DFT results

| Formula | Space group | Case | Functional | Result | measured |
|---|---|---|---|---|---|
| sphene (CaTiSiO₅) | C2/c, #15 | - | an independent-particle absorption spectrum (r2SCAN, shifted to HSE06's gap) | calculated blueshift of the optical absorption onset from the electronic band gap 0.12 eV; 589 nm birefringence 0.181; refractive index at 589 nm 1.98 | refractive index = 1.8721 (titanite, single crystal, at 656.3 nm, least principal value); CaTiSiO5 (sphene): size of the birefringence = 0.12 (at 589 nm) |
| LaSn₃NbW₃O₁₆ | P1, #1 | - | an independent-particle absorption spectrum (r2SCAN, shifted to HSE06's gap) | calculated blueshift of the optical absorption onset from the electronic band gap 0.11 eV; 589 nm birefringence 0.118; refractive index at 589 nm 2.24 | - |
| sodium strontium magnesium germanide Na₂SrMg₂Ge₂ | R3̄m, #166 | - | an independent-particle absorption spectrum (r2SCAN, shifted to HSE06+D3's gap) | calculated blueshift of the optical absorption onset from the electronic band gap 0.74 eV | - |
| niobium vanadium oxide Nb₂V₄O₉ | P3̄c1, #165 | gap: HSE06, wavelength: 633, thickness: 200 | an independent-particle absorption spectrum (r2SCAN+U, shifted to HSE06's gap) | calculated blueshift of the optical absorption onset from the electronic band gap 0.05 eV; refractive index at 633 nm 4.01; 633 nm birefringence 0.171 | - |
| cesium cadmium telluride Cs₆Cd₆Te₁₁ | Pmc2₁, #26 | gap: HSE06, wavelength: 589, thickness: 500 | an independent-particle absorption spectrum (r2SCAN+rVV10, shifted to HSE06's gap) | calculated blueshift of the optical absorption onset from the electronic band gap 0.43 eV; refractive index at 589 nm 2.87; 589 nm birefringence 0.844 | - |
| Sb₄B₂O₉ | P2₁, #4 | gap: HSE06, wavelength: 589, thickness: 500 | an independent-particle absorption spectrum (r2SCAN, shifted to HSE06's gap) | calculated blueshift of the optical absorption onset from the electronic band gap 0.23 eV; refractive index at 589 nm 1.71; 589 nm birefringence 0.178 | - |
| Mo₅Si₃Te₃Se₇S₆ | Pm, #6 | gap: HSE06, wavelength: 589, thickness: 500 | an independent-particle absorption spectrum (r2SCAN+rVV10, shifted to HSE06's gap) | calculated blueshift of the optical absorption onset from the electronic band gap 0.01 eV; refractive index at 589 nm 3.49; 589 nm birefringence 1.153 | - |
| hafnium titanium molybdenum oxide HfTiMoO₇ | Cmcm, #63 | gap: HSE06, wavelength: 589, thickness: 500 | an independent-particle absorption spectrum (r2SCAN, shifted to HSE06's gap) | calculated blueshift of the optical absorption onset from the electronic band gap 0.74 eV; refractive index at 589 nm 2.64; 589 nm birefringence 0.737 | - |
| GaPHI | P3m1 | - | an independent-particle absorption spectrum (r2SCAN+rVV10, shifted to HSE06's gap) | calculated blueshift of the optical absorption onset from the electronic band gap 1.35 eV; 589 nm birefringence 0.073; refractive index at 589 nm 2.55 | - |
| cadmium titanium niobium oxide Cd₂TiNbO₆ | R3̄, #148 | - | an independent-particle absorption spectrum (r2SCAN, shifted to HSE06's gap) | calculated blueshift of the optical absorption onset from the electronic band gap 0.07 eV; 589 nm birefringence 0.008; refractive index at 589 nm 2.25 | - |
| iron molybdenum oxide FeMoO₃ | R3̄, #148 | - | r2SCAN+U | calculated blueshift of the optical absorption onset from the electronic band gap 0.01 eV; 589 nm birefringence 0.419; refractive index at 589 nm 2.60 | - |
| GeAs2S | Pmn21 | - | an independent-particle absorption spectrum (r2SCAN+rVV10, shifted to HSE06's gap) | calculated blueshift of the optical absorption onset from the electronic band gap 0.44 eV; 589 nm birefringence 0.887; refractive index at 589 nm 4.32 | - |